{"compound": "diffusion of N along the Σ11 (113)[1-10] symmetric tilt GB in fcc Ag", "method": "PBEsol", "remark": "the same calculation in r2SCAN missed its lab check", "Q along [1-10] (formation + migration) [eV]": 0.79, "Q along [33-2] (formation + migration) [eV]": 0.94, "minimum activation energy over directions, referenced to bulk diffusion [eV]": 0.12, "effective boundary activation energy with segregation, Qgb + E_seg, minus the bulk activation energy (lowest-Q direction) [eV]": -0.36}
{"compound": "polar Pca2₁ phase of ZrO2 with 6.25 cat.% Ba and compensating vacancies on 3.12% of O sites", "system": "Zr30Ba2O62 SQS (one configuration), (111) film strained biaxially by -2%, collective polarization reversal, o-t-o path", "method": "r2SCAN+rVV10", "remark": "not checked against measurements; the tetragonal structure is distorted; the reversed state isn't stable", "ΔE‡ to reach the t phase [meV per formula unit]": 24.4}
{"compound": "zircon-type hafnium silicate", "system": "La_Hf–La_Hf pair, charge -1, spin 1/2, about C2h symmetry, nucleus: Hf with 8 O at 2.07 to 2.33 Å, 4.51 Å from the atom with the most spin, mean of 2 alike", "method": "PBEsol on HSE06 geometries", "atomic spin population (Voronoi partitioning) [electrons]": -0.002}
{"compound": "elementary step CH3CCHC(CH3)O* → CH3C(O)CHCCH2* + H* at the Al/Ru-terminated (110) surface of RuAl", "method": "RPBE//rev-vdW-DF2", "activation energy from the adsorbed reactant [eV]": 0.30}
{"compound": "4H-SiC", "space_group": "P63mc", "system": "Nb on Si's site, 4H polytype, charge -1, spin 1, on the quasi-cubic site of Si, about C3v symmetry, nucleus: Si with 4 C at 1.85 to 1.91 Å, 3.3 Å from the atom with the most spin, mean of 3 alike", "method": "HSE06", "atomic spin population (Voronoi partitioning) [electrons]": 0.018, "PAW-sphere s spin population of the atom [electrons]": 0.005, "p-orbital spin population in the atom's PAW sphere [electrons]": 0.004, "d-orbital spin population in the atom's PAW sphere [electrons]": 0.002}
{"compound": "tantalum phosphide", "space_group": "I41md", "system": "free-standing [100] nanowire (d = 1.7 nm), 48 atoms per unit cell, composition Ta24P24", "method": "r2SCAN", "remark": "magnetic here, unlike the bulk, perhaps spuriously", "average bond length change upon relaxation from the ideal cut [%]": -0.5, "maximum wire width measured from nucleus to nucleus [angstrom]": 16.3}
{"compound": "N2H4 adsorbed on Mo(110) precovered with 4.5 N(CH3)2 per nm²", "system": "1.12 nm² cell", "method": "rev-vdW-DF2", "remark": "this method missed its lab check on clean surfaces; the layer rearranges into a higher form than its reference, and a lower one may exist", "adsorption energy E_ads (negative = bound) [eV]": -0.70, "change in adsorbate binding energy from the clean surface (positive = weakened, negative = strengthened) [eV]": 1.04}
{"compound": "amorphous InGaZnO_x (In/Ga/Zn molar ratio 2/3/1)", "system": "Zn atom (bonded to 4 O; 3.53 Å from the defect) at an O vacancy (charge 0; the missing O was bonded to 2 In and 1 Ga; nearest metals Ga at 1.5 Å, In at 1.7 Å, In at 2.5 Å, Ga at 2.8 Å and Zn at 3.1 Å)", "method": "HSE06 on r2SCAN geometries", "remark": "such values missed their lab check; a learned potential made the glass", "C_Q(⁶⁷Zn) [MHz]": 7.2}
{"compound": "Si3Ge (space group P-4m2) in which Pb replaces 6.25% of the Ge atoms (7.5×10²⁰ cm⁻³)", "system": "chemically ordered alloy, ordered neutral dopants, lattice constants fixed at pristine r2SCAN values, dopant site symmetry -42m", "method": "r2SCAN", "remark": "not checked against measurements", "average first-shell distance around lead [angstrom]": 2.575, "magnitude of the Pb off-centring from the lattice site [angstrom]": 0.00, "mean bond distance between the atom to be replaced and its first neighbours in the perfect host crystal [angstrom]": 2.396}
{"compound": "the gas-phase reaction Ti(C5Me5)H3 → Ti(C5Me5)H2 + H", "method": "a collision-limit estimate on ωB97M-V//PBE0-D3(BJ)", "remark": "not checked against measurements; a structure keeps a stray imaginary mode", "upper bound on log10(k∞/s⁻¹) at 200 °C": -8.6, "upper bound on log10(k∞/s⁻¹) at 300 °C": -4.1, "upper bound on log10(k∞/s⁻¹) at 400 °C": -0.9}
{"compound": "beta-Ga2O3", "space_group": "C2/m", "system": "Hf on Ga's site next to Li on Ga's site, charge 0, spin 1/2, on the Ga site with 6 O at a mean 2.00 Å and the Ga site with 6 O at a mean 2.00 Å, about C1 symmetry, nucleus: Ga with 4 O at 1.81 to 1.90 Å, 1.9 Å from the atom with the most spin", "method": "HSE06", "e²qQ/h for ⁶⁹Ga [MHz]": 23.9, "asymmetry parameter η": 0.43, "atomic spin population (Voronoi partitioning) [electrons]": -0.005, "PAW-sphere s spin population of the atom [electrons]": -0.005, "p-orbital spin population in the atom's PAW sphere [electrons]": -0.010, "d-orbital spin population in the atom's PAW sphere [electrons]": 0.006}
{"compound": "(0001) surface of β-Si3N4 bearing 6.0 NH2 and 6.0 NH per square nanometer", "system": "band of the Ru-C stretch of CH bonded to two C and Ru (mixed with the skeletal bend at CH bonded to two C and Ru; one mode per cell) at the reacting site after the step Ru(chd)(CO)3 → Ru(chd)(CO)2* + CO (chd = 1,3-cyclohexadiene), 1.5 nm² surface cell", "method": "PBEsol", "remark": "the product may have lower forms", "average length of the stretching bonds [angstrom]": 2.143}
{"compound": "Cl_Co at the Σ3 (112)[1-10] STGB in fluorite-structured CoSi2", "system": "Γ = 1/1.04 atoms/nm²", "method": "r2SCAN", "remark": "not checked against measurements", "minimum segregation energy over all sites, relative to a substitutional site in bulk CoSi2 (negative if bound) [eV]": -0.38}
{"compound": "LaF3 (0001)", "system": "ligand transfer F* + BF2Cl → Cl* + BF3, which hands Cl to a top La atom (originally bonded to 9 F), 1.33 nm² supercell", "method": "rev-vdW-DF2//r2SCAN+rVV10", "remark": "not checked against measurements", "E_ads before reaction (negative = bound) [eV]": -1.11, "reaction energy ΔE = E(separated products) − E(separated reactants) [eV]": -0.70, "ΔE from separated reactants to adsorbed products, prior to desorption [eV]": -1.03, "product desorption energy [eV]": 0.33}
{"compound": "aluminum nitride", "system": "Mo_Al, charge +1, spin 1, about C3v symmetry, nucleus: N with 3 Al at 1.91 Å and 1 Mo at 2.06 Å, 2.06 Å from the atom with the most spin", "method": "r2SCAN on HSE06 geometries", "¹⁴N quadrupole coupling constant e²qQ/h [MHz]": 0.80, "atomic spin population (Voronoi partitioning) [electrons]": 0.088}
{"compound": "amorphous InGaZnO4 (cooled at 3 K/ps)", "system": "O atom (bonded to 1 In, 1 Ga and 2 Zn; 3.72 Å from the defect) at interstitial H (charge +1; as a hydroxyl; nearest metals Ga at 2.4 Å, Zn at 2.5 Å, In at 2.6 Å, In at 3.1 Å and Zn at 3.1 Å)", "method": "HSE06 on r2SCAN geometries", "remark": "such values missed their lab check; a learned potential made the glass", "nuclear quadrupole coupling constant C_Q of ¹⁷O [MHz]": -2.11}